With PET-MAD-S 1.6 (machine-learned potential), we obtain for GaAl5N6 (P3m1) a formation energy from the elements of -1.5 eV per atom.

Calculations on MoO6Te (P4/mmm) with GGA-PBEsol yield a formation energy from the elements of -1.4 eV per atom.